When the recoil ejection of Hf from the surface of a-HfO$_{2}$ with OH at 6.7 per nm², then bromine-substituted (Br for OH, 3.3 per nm²) (kick along the outward normal to the Hf atom, which has 5 Hf-O and 2 Hf-Br bonds to the surface and lies 3.55 Å below the highest atom, 1.19 nm² cell at 0 K, one trajectory after a recoil of 22.43 eV, the departing fragment being the kicked atoms with any ligands that hung on them, less any that have broken away) is calculated with r2SCAN molecular dynamics (remark: may be off, as the trajectory didn't conserve energy well; a learned potential made the glass), the force pulling the departing fragment back (at 98.22 fs) is 8.48 eV/Å, the force pulling the departing fragment back (at 122.08 fs) is 3.85 eV/Å, the force pulling the departing fragment back (at 154.51 fs) is -5.16 eV/Å, the force pulling the departing fragment back (at 201.05 fs) is -1.71 eV/Å, the force pulling the departing fragment back (at 253.46 fs) is -2.58 eV/Å and the force pulling the departing fragment back (at 296.09 fs) is -2.42 eV/Å.